Calculated properties

crystal & case & functional & remark & result \\
\hline
solution-phase process Si(OH)(CH$_{3}$)$_{2}$(OSi(OH)$_{3}$) + H$_{2}$O$_{2}$ → Si(OH)(CH$_{3}$)$_{2}$(OOH) + Si(OH)$_{4}$ (solvent: water) & undissociated molecules at 1 mol/L in pure water, no explicit solvent & LC-ωPBE-D3(BJ)/SMD//B3LYP-D4 & checked against only a few measurements & Gibbs energy of reaction at 25 °C 23.9 kJ/mol \\
aqueous reaction H14F2Si10 (SMILES F[Si]1(F)[SiH]2[SiH2][SiH]3[SiH2][SiH]([SiH2]2)[SiH2][SiH]1[SiH2]3) + S(O)2(OH)(OOH) → H14F2OSi10 (SMILES F[Si]1(F)O[SiH]2[SiH2][SiH]3[SiH2][SiH]([SiH2]2)[SiH2][SiH]1[SiH2]3) + H2SO4 & undissociated molecules at 1 mol/L in pure water, no explicit solvent & ωB97M-V/SMD//B3LYP-D4 & checked against only a few measurements & Gibbs energy of reaction at 25 °C -541.2 kJ/mol; electronic energy of reaction -547.1 kJ/mol \\
aqueous reaction Si(CH3)2(OSiH3)(CH=CH2) + H2O → Si(OH)(CH3)2(CH=CH2) + SiH3(OH) & undissociated molecules at 1 mol/L in pure water, no explicit solvent & ωB97M-V/C-PCM//B3LYP-D4 & checked against only a few measurements & Gibbs energy of reaction at 25 °C 8.5 kJ/mol \\
process H$_{2}$O + SiF$_{3}$(CH$_{2}$OH) → CH$_{3}$OH + SiF$_{3}$(OH) in the aqueous phase & undissociated molecules at 1 mol/L in pure water, no explicit solvent & r²SCAN-D4/SMD//B3LYP-D4 & checked against only a few measurements & Gibbs energy of reaction at 25 °C -115.3 kJ/mol \\
the aqueous reaction CH3C(O)OOH + Ge(GeH3)2(OGeH3)2 → CH3COOH + Ge(GeH3)(OGeH3)3 & undissociated molecules at 1 mol/L in pure water, no explicit solvent & LC-ωPBE-D3(BJ)/SMD//B3LYP-D4 & checked against only a few measurements & Gibbs energy of reaction at 25 °C -382.2 kJ/mol \\
reaction of H$_{3}$PO$_{4}$ with Mo(O)$_{2}$(OH)(NHMo(O)$_{2}$(OH)) in water to give P(O)(OH)$_{2}$(OMo(O)$_{2}$(OH)) and Mo(O)$_{2}$(OH)(NH$_{2}$) & undissociated molecules at 1 mol/L in pure water, no explicit solvent & ωB97M-V/C-PCM//B3LYP-D4 & checked against only a few measurements & Gibbs energy of reaction at 25 °C -45.8 kJ/mol \\
process H$_{2}$O + Cd(OH)(SeH)(H$_{2}$O)$_{2}$ → Cd(OH)$_{2}$(H$_{2}$O)$_{2}$ + SeH$_{2}$ in the aqueous phase & undissociated molecules at 1 mol/L in pure water, no explicit solvent & ωB97M-V/SMD//B3LYP-D4 & checked against only a few measurements & Gibbs energy of reaction at 25 °C 86.1 kJ/mol; electronic energy of reaction 111.5 kJ/mol \\
aqueous reaction NH2OH + H16OSi10 (SMILES O[SiH]1[SiH]2[SiH2][SiH]3[SiH2][SiH]([SiH2]2)[SiH2][SiH]1[SiH2]3) → H17NO2Si10 (SMILES NO[Si]1(O)[SiH]2[SiH2][SiH]3[SiH2][SiH]([SiH2]2)[SiH2][SiH]1[SiH2]3) + H2 & undissociated molecules at 1 mol/L in pure water, no explicit solvent & LC-ωPBE-D3(BJ)/SMD//B3LYP-D4 & checked against only a few measurements & Gibbs energy of reaction at 25 °C -60.7 kJ/mol \\
aqueous reaction HOCl + H16OSi10 (SMILES O[SiH]1[SiH]2[SiH2][SiH]3[SiH2][SiH]([SiH2]2)[SiH2][SiH]1[SiH2]3) → HCl + H16O2Si10 (SMILES O[Si]1(O)[SiH]2[SiH2][SiH]3[SiH2][SiH]([SiH2]2)[SiH2][SiH]1[SiH2]3) & undissociated molecules at 1 mol/L in pure water, no explicit solvent & ωB97M-V/SMD//B3LYP-D4 & checked against only a few measurements & Gibbs energy of reaction at 25 °C -347.6 kJ/mol; electronic energy of reaction -354.5 kJ/mol \\
process NH$_{2}$OH + Ge(SiH$_{3}$)$_{4}$ → Ge(ONH$_{2}$)(SiH$_{3}$)$_{3}$ + SiH$_{4}$ in the aqueous phase & undissociated molecules at 1 mol/L in pure water, no explicit solvent & LC-ωPBE-D3(BJ)/SMD//B3LYP-D4 & checked against only a few measurements & Gibbs energy of reaction at 25 °C 33.3 kJ/mol \\
aqueous reaction S(O)2(OH)(OOH) + H15FOSi10 (SMILES O[Si]1(F)[SiH]2[SiH2][SiH]3[SiH2][SiH]([SiH2]2)[SiH2][SiH]1[SiH2]3) → H2SO4 + H15FO2Si10 (SMILES O[Si]1(F)O[SiH]2[SiH2][SiH]3[SiH2][SiH]([SiH2]2)[SiH2][SiH]1[SiH2]3) & undissociated molecules at 1 mol/L in pure water, no explicit solvent & PBE0-D3(BJ)/SMD//B3LYP-D4 & checked against only a few measurements & Gibbs energy of reaction at 25 °C -513.9 kJ/mol \\
the aqueous reaction H3PO4 + Zn(OH)(SeH)(H2O)2 → Zn(OH)(OP(O)(OH)2)(H2O)2 + SeH2 & undissociated molecules at 1 mol/L in pure water, no explicit solvent & r²SCAN-D4/SMD//B3LYP-D4 & checked against only a few measurements & Gibbs energy of reaction at 25 °C -9.5 kJ/mol \\